First-principles data

HISS gives Mo on Ti's site in rutile TiO2 (P42/mnm) (net spin 1 μB at charge +1 and 2 μB at charge 0) (remark: depends on the cell's size; such barriers missed their lab check, and real ones can be far lower) a Marcus electron-capture barrier, q = +1 of 0.02 eV.